First-principles data

two H sitting in one O vacancy of amorphous In-Zn oxide having In:Zn = 1:2, mean over sites by HSE06 + transition-state theory with r²SCAN prefactors (remark: a learned potential made the glass; not checked against measurements) → log10 of the lowest-barrier hop's rate per second (charge 0, H moves among the metals, at 100 °C) 5.9, log10 of the lowest-barrier hop's rate per second (charge 0, H moves among the metals, at 250 °C) 8.0, log10 of the lowest-barrier hop's rate per second (charge 0, H moves among the metals, at 400 °C) 9.2
O vacancy holding two H in amorphous In₂O₃, mean over sites by r²SCAN + transition-state theory (remark: a learned potential made the glass; not checked against measurements; in r2SCAN it would probably ionise first at some sites) → log10 of the lowest-barrier hop's rate per second (charge 0, from two H on metals to one H on metal and a hydroxyl, at 100 °C) -1.9, log10 of the lowest-barrier hop's rate per second (charge 0, from two H on metals to one H on metal and a hydroxyl, at 250 °C) 2.4, log10 of the lowest-barrier hop's rate per second (charge 0, from two H on metals to one H on metal and a hydroxyl, at 400 °C) 4.9
V_O+H complex in a-GaZnO with Ga:Zn = 1:5, mean over sites by r²SCAN + transition-state theory (remark: a learned potential made the glass; not checked against measurements) → log10 of the lowest-barrier hop's rate per second (charge +1, H moves among the metals, at 100 °C) -5.2, log10 of the lowest-barrier hop's rate per second (charge +1, H moves among the metals, at 250 °C) 0.1, log10 of the lowest-barrier hop's rate per second (charge +1, H moves among the metals, at 400 °C) 3.1
interstitial hydrogen in amorphous indium zinc oxide (In:Zn = 1:5), mean over sites by HISS + transition-state theory with r²SCAN prefactors (remark: a learned potential made the glass; not checked against measurements; in r2SCAN it would probably ionise first at some sites; a larger cell would probably lower r2SCAN's barrier at some sites) → log10 of the lowest-barrier hop's rate per second (charge -1, H moves among the metals, at 100 °C) -1.1, log10 of the lowest-barrier hop's rate per second (charge -1, H moves among the metals, at 250 °C) 3.0, log10 of the lowest-barrier hop's rate per second (charge -1, H moves among the metals, at 400 °C) 5.3
an O vacancy holding one H in amorphous In-Ga-Zn oxide (In:Ga:Zn = 2:1:2), mean over sites by DD-PBE0 + transition-state theory with r²SCAN prefactors (remark: a learned potential made the glass; not checked against measurements) → log10 of the lowest-barrier hop's rate per second (charge +1, H moves among the metals, at 100 °C) -10.4, log10 of the lowest-barrier hop's rate per second (charge +1, H moves among the metals, at 250 °C) -3.6, log10 of the lowest-barrier hop's rate per second (charge +1, H moves among the metals, at 400 °C) 0.1
O vacancy occupied by a single H atom in amorphous In-Ga-Zn-O (In:Ga:Zn = 4:2:3), mean over sites by HSE06 (relaxed in HSE06) + transition-state theory with r²SCAN prefactors (remark: a learned potential made the glass; not checked against measurements; in r2SCAN it would probably ionise first at some sites) → log10 of the lowest-barrier hop's rate per second (charge +1, from H on metal to a hydroxyl, at 100 °C) -1.5, log10 of the lowest-barrier hop's rate per second (charge +1, from H on metal to a hydroxyl, at 250 °C) 2.7, log10 of the lowest-barrier hop's rate per second (charge +1, from H on metal to a hydroxyl, at 400 °C) 5.1
an O vacancy holding two H in amorphous In-Ga-Zn oxide (In:Ga:Zn = 5:1:3), mean over sites by HSE06 (relaxed in HSE06) + transition-state theory with r²SCAN prefactors (remark: a learned potential made the glass; not checked against measurements) → log10 of the lowest-barrier hop's rate per second (charge 0, H moves among the metals, at 100 °C) 2.3, log10 of the lowest-barrier hop's rate per second (charge 0, H moves among the metals, at 250 °C) 5.5, log10 of the lowest-barrier hop's rate per second (charge 0, H moves among the metals, at 400 °C) 7.3
interstitial hydrogen in amorphous indium gallium zinc oxide (In:Ga:Zn = 1:1:2), mean over sites by HSE06 (relaxed in HSE06) + transition-state theory with r²SCAN prefactors (remark: a learned potential made the glass; not checked against measurements) → log10 of the lowest-barrier hop's rate per second (charge +1, the proton moves to another O, at 100 °C) 4.4, log10 of the lowest-barrier hop's rate per second (charge +1, the proton moves to another O, at 250 °C) 6.9, log10 of the lowest-barrier hop's rate per second (charge +1, the proton moves to another O, at 400 °C) 8.1
interstitial hydrogen in amorphous indium zinc oxide (In:Zn = 5:1), mean over sites by r²SCAN + transition-state theory (remark: a learned potential made the glass; not checked against measurements) → log10 of the lowest-barrier hop's rate per second (charge +1, the proton moves to another O, at 100 °C) 5.4, log10 of the lowest-barrier hop's rate per second (charge +1, the proton moves to another O, at 250 °C) 7.5, log10 of the lowest-barrier hop's rate per second (charge +1, the proton moves to another O, at 400 °C) 8.7
oxygen vacancy (V_O) in amorphous gallium zinc oxide with Ga:Zn = 2:1, mean over sites by DD-PBE0 + transition-state theory with r²SCAN prefactors (remark: a learned potential made the glass; not checked against measurements; in r2SCAN it would probably ionise first at most sites; a larger cell would probably lower r2SCAN's barrier at some sites) → log10 of the lowest-barrier hop's rate per second (charge 0, the vacancy moves, at 100 °C) -12.6, log10 of the lowest-barrier hop's rate per second (charge 0, the vacancy moves, at 250 °C) -5.0, log10 of the lowest-barrier hop's rate per second (charge 0, the vacancy moves, at 400 °C) -0.8
an O vacancy holding two H in amorphous In-Ga-Zn oxide (In:Ga:Zn = 1:4:1), mean over sites by r²SCAN + transition-state theory (remark: a learned potential made the glass; not checked against measurements) → log10 of the lowest-barrier hop's rate per second (charge 0, from two H on metals to one H on metal and a hydroxyl, at 100 °C) 0.2, log10 of the lowest-barrier hop's rate per second (charge 0, from two H on metals to one H on metal and a hydroxyl, at 250 °C) 3.9, log10 of the lowest-barrier hop's rate per second (charge 0, from two H on metals to one H on metal and a hydroxyl, at 400 °C) 6.0
an O vacancy in amorphous In-Ga-Zn oxide (In:Ga:Zn = 3:2:1), mean over sites by r²SCAN + transition-state theory (remark: a learned potential made the glass; not checked against measurements) → log10 of the lowest-barrier hop's rate per second (charge +2, the vacancy moves, at 100 °C) 4.7, log10 of the lowest-barrier hop's rate per second (charge +2, the vacancy moves, at 250 °C) 7.0, log10 of the lowest-barrier hop's rate per second (charge +2, the vacancy moves, at 400 °C) 8.3
an interstitial H2 molecule in amorphous In-Ga-Zn oxide (In:Ga:Zn = 3:1:2), mean over sites beside voids by HSE06 + transition-state theory with r²SCAN prefactors (remark: a learned potential made the glass; not checked against measurements) → log10 of the lowest-barrier hop's rate per second (charge 0, H2 moves to another place, at 100 °C) -1.1, log10 of the lowest-barrier hop's rate per second (charge 0, H2 moves to another place, at 250 °C) 2.7, log10 of the lowest-barrier hop's rate per second (charge 0, H2 moves to another place, at 400 °C) 4.8
interstitial H in amorphous Ga-Zn oxide (Ga:Zn = 5:1), mean over sites by r²SCAN + transition-state theory (remark: a learned potential made the glass; not checked against measurements) → log10 of the lowest-barrier hop's rate per second (charge +1, the proton moves to another O, at 100 °C) 5.1, log10 of the lowest-barrier hop's rate per second (charge +1, the proton moves to another O, at 250 °C) 7.4, log10 of the lowest-barrier hop's rate per second (charge +1, the proton moves to another O, at 400 °C) 8.6
interstitial hydrogen in amorphous indium gallium zinc oxide (In:Ga:Zn = 3:1:1), mean over sites by DD-PBE0 + transition-state theory with r²SCAN prefactors (remark: a learned potential made the glass; not checked against measurements) → log10 of the lowest-barrier hop's rate per second (charge +1, the proton moves to another O, at 100 °C) 5.6, log10 of the lowest-barrier hop's rate per second (charge +1, the proton moves to another O, at 250 °C) 7.7, log10 of the lowest-barrier hop's rate per second (charge +1, the proton moves to another O, at 400 °C) 8.9
interstitial hydrogen in amorphous indium gallium zinc oxide (In:Ga:Zn = 5:1:6), mean over sites by DD-PBE0 + transition-state theory with r²SCAN prefactors (remark: a learned potential made the glass; not checked against measurements; only 8 of 28 sites gave a value; in r2SCAN it would probably ionise first at some sites; a larger cell would probably lower r2SCAN's barrier at most sites) → log10 of the lowest-barrier hop's rate per second (charge -1, from H on metal to a hydroxyl, at 100 °C) -2.6, log10 of the lowest-barrier hop's rate per second (charge -1, from H on metal to a hydroxyl, at 250 °C) 1.9, log10 of the lowest-barrier hop's rate per second (charge -1, from H on metal to a hydroxyl, at 400 °C) 4.4
an O vacancy holding one H in amorphous InGaZnO4 (cooled at 3 K/ps), mean over sites by HSE06 (relaxed in HSE06) + transition-state theory with r²SCAN prefactors (remark: a learned potential made the glass; not checked against measurements; in r2SCAN it would probably ionise first at some sites) → log10 of the lowest-barrier hop's rate per second (charge +1, from H on metal to a hydroxyl, at 100 °C) -3.5, log10 of the lowest-barrier hop's rate per second (charge +1, from H on metal to a hydroxyl, at 250 °C) 1.4, log10 of the lowest-barrier hop's rate per second (charge +1, from H on metal to a hydroxyl, at 400 °C) 4.1
an interstitial H2 molecule in amorphous In-Ga oxide (In:Ga = 3:1), mean over sites beside voids by HSE06 + transition-state theory with r²SCAN prefactors (remark: a learned potential made the glass; not checked against measurements) → log10 of the lowest-barrier hop's rate per second (charge 0, from H2 to one H on metal and a hydroxyl, at 100 °C) 5.6, log10 of the lowest-barrier hop's rate per second (charge 0, from H2 to one H on metal and a hydroxyl, at 250 °C) 7.5, log10 of the lowest-barrier hop's rate per second (charge 0, from H2 to one H on metal and a hydroxyl, at 400 °C) 8.6
V_O+H complex in a-InGaO with In:Ga = 2:1, mean over sites by HSE06 (relaxed in HSE06) + transition-state theory with r²SCAN prefactors (remark: a learned potential made the glass; not checked against measurements; in r2SCAN it would probably ionise first at some sites) → log10 of the lowest-barrier hop's rate per second (charge +1, from H on metal to a hydroxyl, at 100 °C) -2.6, log10 of the lowest-barrier hop's rate per second (charge +1, from H on metal to a hydroxyl, at 250 °C) 1.9, log10 of the lowest-barrier hop's rate per second (charge +1, from H on metal to a hydroxyl, at 400 °C) 4.5
interstitial hydrogen in amorphous indium gallium zinc oxide (In:Ga:Zn = 4:1:1), mean over sites by r²SCAN + transition-state theory (remark: a learned potential made the glass; not checked against measurements) → log10 of the lowest-barrier hop's rate per second (charge +1, the proton moves to another O, at 100 °C) 6.8, log10 of the lowest-barrier hop's rate per second (charge +1, the proton moves to another O, at 250 °C) 8.6, log10 of the lowest-barrier hop's rate per second (charge +1, the proton moves to another O, at 400 °C) 9.6
O vacancy occupied by a single H atom in amorphous In-Ga-Zn-O (In:Ga:Zn = 1:3:6), mean over sites by HISS + transition-state theory with r²SCAN prefactors (remark: a learned potential made the glass; not checked against measurements) → log10 of the lowest-barrier hop's rate per second (charge +1, from H on metal to a hydroxyl, at 100 °C) -6.1, log10 of the lowest-barrier hop's rate per second (charge +1, from H on metal to a hydroxyl, at 250 °C) -0.7, log10 of the lowest-barrier hop's rate per second (charge +1, from H on metal to a hydroxyl, at 400 °C) 2.4
vacant O site in amorphous In–Ga–Zn oxide (In:Ga:Zn = 1:3:2), mean over sites by HISS + transition-state theory with r²SCAN prefactors (remark: a learned potential made the glass; not checked against measurements; in r2SCAN it would probably ionise first at most sites; a larger cell would probably lower r2SCAN's barrier at some sites) → log10 of the lowest-barrier hop's rate per second (charge 0, the vacancy moves, at 100 °C) -7.1, log10 of the lowest-barrier hop's rate per second (charge 0, the vacancy moves, at 250 °C) -1.2, log10 of the lowest-barrier hop's rate per second (charge 0, the vacancy moves, at 400 °C) 2.1
interstitial hydrogen in amorphous indium gallium zinc oxide (In:Ga:Zn = 2:3:1), mean over sites by HSE06 (relaxed in HSE06) + transition-state theory with r²SCAN prefactors (remark: a learned potential made the glass; not checked against measurements) → log10 of the lowest-barrier hop's rate per second (charge +1, the proton moves to another O, at 100 °C) 5.4, log10 of the lowest-barrier hop's rate per second (charge +1, the proton moves to another O, at 250 °C) 7.6, log10 of the lowest-barrier hop's rate per second (charge +1, the proton moves to another O, at 400 °C) 8.7
an O vacancy holding two H in amorphous In-Ga-Zn oxide (In:Ga:Zn = 1:2:1), mean over sites by HSE06 + transition-state theory with r²SCAN prefactors (remark: a learned potential made the glass; not checked against measurements) → log10 of the lowest-barrier hop's rate per second (charge 0, H moves among the metals, at 100 °C) 4.0, log10 of the lowest-barrier hop's rate per second (charge 0, H moves among the metals, at 250 °C) 6.5, log10 of the lowest-barrier hop's rate per second (charge 0, H moves among the metals, at 400 °C) 7.9
interstitial H₂ in amorphous In-Ga-O (In:Ga = 1:1), mean over sites beside voids by r²SCAN + transition-state theory (remark: a learned potential made the glass; not checked against measurements) → log10 of the lowest-barrier hop's rate per second (charge 0, H2 moves to another place, at 100 °C) -0.9, log10 of the lowest-barrier hop's rate per second (charge 0, H2 moves to another place, at 250 °C) 2.8, log10 of the lowest-barrier hop's rate per second (charge 0, H2 moves to another place, at 400 °C) 4.9
two H sitting in one O vacancy of amorphous In-Zn oxide having In:Zn = 1:3, mean over sites by HISS + transition-state theory with r²SCAN prefactors (remark: a learned potential made the glass; not checked against measurements) → log10 of the lowest-barrier hop's rate per second (charge 0, H moves among the metals, at 100 °C) 4.3, log10 of the lowest-barrier hop's rate per second (charge 0, H moves among the metals, at 250 °C) 6.9, log10 of the lowest-barrier hop's rate per second (charge 0, H moves among the metals, at 400 °C) 8.3
interstitial H in amorphous In-Zn oxide (In:Zn = 2:1), mean over sites by HSE06 (relaxed in HSE06) + transition-state theory with r²SCAN prefactors (remark: a learned potential made the glass; not checked against measurements; only 9 of 32 sites gave a value; in r2SCAN it would probably ionise first at most sites; a larger cell would probably lower r2SCAN's barrier at most sites) → log10 of the lowest-barrier hop's rate per second (charge -1, from H on metal to a hydroxyl, at 100 °C) -1.9, log10 of the lowest-barrier hop's rate per second (charge -1, from H on metal to a hydroxyl, at 250 °C) 2.5, log10 of the lowest-barrier hop's rate per second (charge -1, from H on metal to a hydroxyl, at 400 °C) 5.1
interstitial H₂ in amorphous Ga-Zn-O (Ga:Zn = 1:2), mean over sites beside voids by r²SCAN + transition-state theory (remark: a learned potential made the glass; not checked against measurements) → log10 of the lowest-barrier hop's rate per second (charge 0, from H2 to one H on metal and a hydroxyl, at 100 °C) 6.0, log10 of the lowest-barrier hop's rate per second (charge 0, from H2 to one H on metal and a hydroxyl, at 250 °C) 7.5, log10 of the lowest-barrier hop's rate per second (charge 0, from H2 to one H on metal and a hydroxyl, at 400 °C) 8.4
oxygen vacancy (V_O) in amorphous indium gallium oxide with In:Ga = 1:2, mean over sites by HSE06 (relaxed in HSE06) + transition-state theory with r²SCAN prefactors (remark: a learned potential made the glass; not checked against measurements) → log10 of the lowest-barrier hop's rate per second (charge +2, the vacancy moves, at 100 °C) 3.4, log10 of the lowest-barrier hop's rate per second (charge +2, the vacancy moves, at 250 °C) 6.0, log10 of the lowest-barrier hop's rate per second (charge +2, the vacancy moves, at 400 °C) 7.6
O vacancy holding two H in amorphous Ga₂O₃, mean over sites by HSE06 + transition-state theory with r²SCAN prefactors (remark: a learned potential made the glass; not checked against measurements) → log10 of the lowest-barrier hop's rate per second (charge 0, H moves among the metals, at 100 °C) 1.2, log10 of the lowest-barrier hop's rate per second (charge 0, H moves among the metals, at 250 °C) 4.6, log10 of the lowest-barrier hop's rate per second (charge 0, H moves among the metals, at 400 °C) 6.5
interstitial H₂ molecule in amorphous In-Ga-Zn oxide (In:Ga:Zn = 2:1:1), mean over sites beside voids by HISS + transition-state theory with r²SCAN prefactors (remark: a learned potential made the glass; not checked against measurements) → log10 of the lowest-barrier hop's rate per second (charge 0, from H2 to one H on metal and a hydroxyl, at 100 °C) 4.1, log10 of the lowest-barrier hop's rate per second (charge 0, from H2 to one H on metal and a hydroxyl, at 250 °C) 6.4, log10 of the lowest-barrier hop's rate per second (charge 0, from H2 to one H on metal and a hydroxyl, at 400 °C) 7.6
interstitial hydrogen in amorphous indium gallium zinc oxide (In:Ga:Zn = 1:1:4), mean over sites by HISS + transition-state theory with r²SCAN prefactors (remark: a learned potential made the glass; not checked against measurements; only 11 of 24 sites gave a value; in r2SCAN it would probably ionise first at some sites; a larger cell would probably lower r2SCAN's barrier at most sites) → log10 of the lowest-barrier hop's rate per second (charge -1, from H on metal to a hydroxyl, at 100 °C) -4.0, log10 of the lowest-barrier hop's rate per second (charge -1, from H on metal to a hydroxyl, at 250 °C) 1.0, log10 of the lowest-barrier hop's rate per second (charge -1, from H on metal to a hydroxyl, at 400 °C) 3.8